First-principles data

tetragonal NbAu₂ (I4/mmm, tetragonal), neutral vacant Au site, supercell of 27 atoms | DFT-r2SCAN | mean outward relaxation of the nearest neighbours around the defect: -0.035 angstrom | largest host-atom relaxation distance: 0.100 angstrom
CaIrAl4Si2 (P4/mmm), neutral Ir-on-Al antisite, 32-atom cell | DFT-r2SCAN | mean outward relaxation of the nearest neighbours around the defect: -0.052 angstrom | largest host-atom relaxation distance: 0.100 angstrom
tetragonal TiNbZn₂ (P4/mmm, tetragonal), neutral vacant Zn site, supercell of 32 atoms | DFT-r2SCAN | mean outward relaxation of the nearest neighbours around the defect: -0.012 angstrom | largest host-atom relaxation distance: 0.062 angstrom
trigonal PtPbAsO₆ (P312, trigonal), neutral vacant O site, supercell of 27 atoms | DFT-PBEsol | mean outward relaxation of the nearest neighbours around the defect: 0.141 angstrom | largest host-atom relaxation distance: 0.307 angstrom
orthorhombic GaBP₂ (Pmc2₁, orthorhombic), neutral vacant B site, supercell of 32 atoms | DFT-r2SCAN | mean outward relaxation of the nearest neighbours around the defect: -0.044 angstrom | largest host-atom relaxation distance: 0.284 angstrom
Ga4Al3P3As4 (R3m), neutral As vacancy (site 3 of 4), 42-atom cell | DFT-r2SCAN | mean outward relaxation of the nearest neighbours around the defect: -0.241 angstrom | largest host-atom relaxation distance: 0.320 angstrom
cubic Fr₂LaAgBr₆ (Fm-3m, cubic), neutral vacant Br site, supercell of 40 atoms | DFT-r2SCAN | mean outward relaxation of the nearest neighbours around the defect: -0.929 angstrom | largest host-atom relaxation distance: 1.615 angstrom
hexagonal NbCu₂ (P6₃/mmc, hexagonal), neutral vacant Cu site (site 1 of 2), supercell of 36 atoms | DFT-r2SCAN | mean outward relaxation of the nearest neighbours around the defect: -0.077 angstrom | largest host-atom relaxation distance: 0.123 angstrom
hexagonal Ta₂RuCo₃ (P6₃/mmc, hexagonal), neutral vacant Ta site, supercell of 36 atoms | DFT-PBEsol | mean outward relaxation of the nearest neighbours around the defect: -0.034 angstrom | largest host-atom relaxation distance: 0.351 angstrom
La2Cu2GeSn (P-6m2), neutral Ge-on-Sn antisite, 24-atom cell | DFT-r2SCAN | mean outward relaxation of the nearest neighbours around the defect: -0.110 angstrom | largest host-atom relaxation distance: 0.110 angstrom
triclinic Mg₂SiGeO₆ (P1, triclinic), neutral vacant Mg site (4-fold site), supercell of 30 atoms | DFT-r2SCAN | mean outward relaxation of the nearest neighbours around the defect: -0.199 angstrom | largest host-atom relaxation distance: 0.710 angstrom
orthorhombic Mn₅Co₃ (Cmmm, orthorhombic), neutral Mn antisite on the Co site (next to 2 Co and 10 Mn), supercell of 32 atoms | DFT-PBEsol (remark: doubtful) | mean outward relaxation of the nearest neighbours around the defect: 0.006 angstrom | largest host-atom relaxation distance: 0.033 angstrom
rhombohedral Mg₂ZrSnO₆ (R3, rhombohedral), neutral vacant Mg site (site 2 of 2), supercell of 40 atoms | DFT-r2SCAN | mean outward relaxation of the nearest neighbours around the defect: 0.188 angstrom | largest host-atom relaxation distance: 0.241 angstrom
tetragonal BaRh₂Zn₂ (I4/mmm, tetragonal), neutral vacant Ba site, supercell of 25 atoms | DFT-PBEsol | mean outward relaxation of the nearest neighbours around the defect: -0.153 angstrom | largest host-atom relaxation distance: 1.336 angstrom
monoclinic AgInSn (P2/m, monoclinic), neutral vacant Sn site, supercell of 24 atoms | DFT-r2SCAN | mean outward relaxation of the nearest neighbours around the defect: -0.056 angstrom | largest host-atom relaxation distance: 0.147 angstrom
cubic Cd₄SnGeO₈ (F-43m, cubic), neutral vacant Sn site, supercell of 56 atoms | DFT-r2SCAN (remark: doubtful: the run may have ended in a false, metastable or unconverged electronic or spin state) | mean outward relaxation of the nearest neighbours around the defect: 0.187 angstrom | largest host-atom relaxation distance: 0.187 angstrom